wurtzite gallium nitride (P63mc, no. 186), complex of a fluorine-for-nitrogen substitution and an aluminum-for-gallium substitution, charge +1, spin 1/2, about Cs symmetry, nucleus: Ga with 4 N at 1.94 to 1.95 Å, 3.13 Å from the atom with the most spin, mean of 2 alike by DD-PBE0 on HSE06 geometries (remark: this charge is never the stable one; the isotropic part lacks core polarization) -> ⁶⁹Ga isotropic hyperfine coupling 55.7 MHz, dipolar hyperfine coupling T(⁶⁹Ga) (A∥ = A_iso + 2T) 2.55 MHz
β-Ga2O3 (C2/m), Ca on Ga's site, charge +1, spin 1, on the Ga site with 6 O at a mean 2.00 Å, about C1 symmetry, nucleus: Ga with 4 O at 1.81 to 1.88 Å, 4.99 Å from the atom with the most spin by HSE (remark: the isotropic part lacks core polarization) -> ⁶⁹Ga isotropic hyperfine coupling -28.0 MHz, dipolar hyperfine coupling T(⁶⁹Ga) (A∥ = A_iso + 2T) -0.37 MHz